α-cristobalite SiO2(101) with 4.9 single silanols per nm², band of the Mo-O stretch of OH bonded to Mo (mixed with the motion of the slab's own bonds; one mode per cell) at the reacting site after the step O-MoCl3(OH)* + H2O → O-MoCl2(OH)2* + HCl (earlier: MoCl5 binds at O-H and loses Cl as HCl, then H2O replaces the grafted group's Cl with OH, releasing HCl), 1.6 nm² cell by rev-vdW-DF2 (remark: such values missed their lab check in r2SCAN+rVV10; the product may have lower forms; less sure, as it couples to atoms that were held) -> band position (harmonic approximation) 661 cm-1